First-principles data

| Compound | Case | Method | Remark | Activation energy of the vacancy hop relative to Ru's own (barrier difference less binding) [eV] |
|---|---|---|---|---|
| Ti on Ru's site in amorphous Ru70Ta30 | mean over sites | r²SCAN | this method missed its lab check; a learned potential made the glass; only 2 sites gave a value; sites were chosen for an easy hop of the host's atom | -0.70 |
| Nb atom occupying an Ru site in amorphous Ru50Ta50 | sample mean, one value per site | PBEsol on r2SCAN geometries | the same calculation in r2SCAN missed its lab check; a learned potential made the glass; only 2 sites gave a value; sites were chosen for an easy hop of the host's atom | -0.51 |
| vanadium in place of an ruthenium atom in amorphous Ru50Ta50 | sample mean, one value per site | PBEsol on r2SCAN geometries | the same calculation in r2SCAN missed its lab check; a learned potential made the glass; only 1 site gave a value; sites were chosen for an easy hop of the host's atom | 0.01 |
| Au on Ru's site in amorphous Ru50Ta50 | mean over sites | PBEsol on r2SCAN geometries | the same calculation in r2SCAN missed its lab check; a learned potential made the glass; only 1 site gave a value; sites were chosen for an easy hop of the host's atom | -0.50 |
| Cu atom occupying an Ru site in amorphous Ru70Ta30 | sample mean, one value per site | RPBE on r2SCAN geometries | the same calculation in r2SCAN missed its lab check; a learned potential made the glass; sites were chosen for an easy hop of the host's atom | -0.26 |
| Rh on Ru's site in amorphous Ru70Ta30 | mean over sites | PBEsol on r2SCAN geometries | the same calculation in r2SCAN missed its lab check; a learned potential made the glass; sites were chosen for an easy hop of the host's atom | -0.15 |
| Cu on Ru's site in amorphous Ru50Zr50 | mean over sites | RPBE on r2SCAN geometries | the same calculation in r2SCAN missed its lab check; a learned potential made the glass; sites were chosen for an easy hop of the host's atom | 0.04 |
| Cu atom occupying an Ru site in amorphous Ru50Ti50 | sample mean, one value per site | RPBE on r2SCAN geometries | the same calculation in r2SCAN missed its lab check; a learned potential made the glass; sites were chosen for an easy hop of the host's atom | -0.11 |